Simulation summary

When Cs₇Mg₆F₁₉ (C2/m) is calculated with r2SCAN, the V/N is 17 Å³ per atom.
We ran r2SCAN+rVV10 on C₁₉H₁₄FeNO₃Re (P1̄) and found that its V/N is 10 Å³ per atom.
We ran r2SCAN+rVV10 on TlPtH₂Cl₈ (C2/m) and found that its V/N is 23 Å³ per atom.
We ran r2SCAN+U+rVV10 on C9H10CoO9 (P-1) and found that its V/N is 9 Å³ per atom.
When Y₂FeAl₃ (P6₃/mmc) is calculated with r2SCAN, the V/N is 19 Å³ per atom.
We ran r2SCAN on LaNi₂Ga₄ (Pnma) and found that its V/N is 17 Å³ per atom.
When PbIn₂PaCl₈ (P2/m) is calculated with r2SCAN+rVV10, the V/N is 32 Å³ per atom.
We ran r2SCAN on Ag2CuSn (P4/mmm) and found that its V/N is 17 Å³ per atom.
When La6SbAs2Te3 (C2/m) is calculated with r2SCAN+rVV10, the V/N is 32 Å³ per atom.
When Y₄PdAg₂Ga (R3̄m) is calculated with r2SCAN, the V/N is 23 Å³ per atom.
We ran r2SCAN+rVV10 on Sr2YGeSe5 (Cmc21) and found that its V/N is 27 Å³ per atom.
When CsSrSmCl6 (P-31c) is calculated with r2SCAN+rVV10, the V/N is 37 Å³ per atom.